transition-state theory on r2SCAN+rVV10 run on non-crystalline SiO2 with 4.1 surface OH groups per square nanometer, reaction O-H* + B2H6 → O-BH2* + BH3* + H2 (with further changes of bonds), A = 1.45 nm², P = 10 Pa (remark: this method missed its lab check on sticking probabilities; one patch of a glass that a learned potential made; other bonds change too; the slab has a lower form) finished: lg(r_net / s⁻¹) per site, competing pathways excluded, T = 150 °C = -5.9, lg(r_net / s⁻¹) per site, competing pathways excluded, T = 250 °C = -4.6, lg(r_net / s⁻¹) per site, competing pathways excluded, T = 350 °C = -3.7, lg(r_net / s⁻¹) per site, competing pathways excluded, T = 450 °C = -3.0